Calculated properties

compound & symmetry & system & theory & remark & computed Kane energy parameter of the lowest vertical band-to-band transition [eV] \\
\hline
Tl3BSe3 & P2_1/m, #11 & gap: HSE06, wavelength: 589, thickness: 500 & r2SCAN & - & 0.18 \\
beta-Li3PO4 & Pmn2_1, #31 & gap: HSE06, wavelength: 589, thickness: 500 & r2SCAN & - & 0.00 \\
Pb2Cs2O3 & R-3m, #166 & gap: HSE06, wavelength: 589, thickness: 500 & r2SCAN+rVV10 & - & 3.13 \\
NiSr2H4 & C2/c, #15 & gap: HSE06, wavelength: 480, thickness: 500 & r2SCAN & - & 0.11 \\
LuDyS3 & R3, #146 & gap: HSE06, wavelength: 589, thickness: 500 & PBE & 4f levels left out & 0.71 \\
AlScCs2S4 & C2/c, #15 & gap: HSE06, wavelength: 589, thickness: 500 & r2SCAN & - & 0.01 \\
Pd2NaCs3H4 & Cmcm, #63 & gap: HSE06, wavelength: 589, thickness: 500 & r2SCAN & - & 0.00 \\
RbGeH3 & Pnma, #62 & gap: HSE06, wavelength: 589, thickness: 500 & r2SCAN+rVV10 & - & 0.00 \\
PtRaI6 & C2/c, #15 & gap: HSE06, wavelength: 589, thickness: 500 & r2SCAN+rVV10 & - & 0.00 \\
LaBO3 & Pnma & gap: HSE06, wavelength: 589, thickness: 500 & r2SCAN & - & 0.00 \\
BaTa2O6 & P-31m & gap: HSE06, wavelength: 589, thickness: 500 & r2SCAN & - & 0.00 \\
AlGaGe2Te2 & R3m, #160 & gap: HSE06, wavelength: 808, thickness: 500 & r2SCAN & - & 0.71 \\
Lu3H2O3F & P4_2mc, #105 & gap: HSE06, wavelength: 589, thickness: 500 & r2SCAN+rVV10 & - & 0.00 \\
spinel In2CdSe4 & - & gap: G0W0, wavelength: 589, thickness: 500 & r2SCAN+rVV10 & - & 0.00 \\
CuYBaSe3 & Cmcm, #63 & gap: HSE06, wavelength: 589, thickness: 500 & r2SCAN & - & 0.00 \\
MgSiAsP & I212121 & gap: HSE06, wavelength: 589, thickness: 500 & r2SCAN+rVV10 & - & 0.03 \\
Hg2Cu3S2Cl3 & C2/m, #12 & gap: HSE06, wavelength: 589, thickness: 500 & r2SCAN+rVV10 & - & 0.00 \\
AlLuO3 & Pnma, #62 & gap: G0W0, wavelength: 589, thickness: 500 & r2SCAN & - & 2.53 \\